Simulation summary

According to r²SCANh, HgMgS2 (space group P-4m2) has a formation energy per atom of -0.95 eV per atom.
According to r2SCAN, the N2NbZr(20-21) surface (space group P63/mmc) has a γ_surf of 1.89 J/m².
According to r2SCAN, the (0001) surface of Gd6WO12 (space group R-3) has a valence band maximum below the vacuum level of 5.83 eV.
According to r2SCAN, NbP (niobium monophosphide) (space group Fm-3m) has a crystal density of 6.33 g/cc, a crystal binding energy relative to isolated atoms of 5.61 eV per atom and a DOS at the Fermi level of 0.697 per eV per atom. As measured, NbP (tetragonal, I41md) has a density of 6.5 g/cm³ (298 K).
At the r2SCAN level, ErNaP2S6 (space group P-1) shows a crystal density of 3.30 g/cc and an energy above the lowest-energy combination of other phases of -29 meV/atom.
At the r2SCAN level, C2HoKO6 (space group C2/c) (remark: 4f moments left out) shows a magnetization M of 0.00 Bohr magnetons per atom.
At the r2SCAN level, Co2Fe5 (space group R-3m) shows a minimum swap energy ΔE_swap over pairs of unlike atoms of 0.02 eV.
According to r2SCAN, Nb7O32SbSi8 (space group I-42m) has a crystal density of 4.82 g/cc, an energy above the lowest-energy combination of other phases of 150 meV/atom and a crystal binding energy relative to isolated atoms of 6.39 eV per atom.
According to PBEsol, CGaZr3 (space group Cmcm) has a volume of 17.3 Å3/atom.
According to r2SCAN, the GaHf3N(130) surface (space group Cmcm) has a γ_surf of 1.85 J/m².
At the r2SCAN level, β-hafnium oxyphosphate shows a modulus of rigidity of 72 GPa and an E of 189 GPa.
According to r2SCAN, IrN16Nb15 (space group Cm) (without spin polarization) has a volume of 10.7 Å3/atom.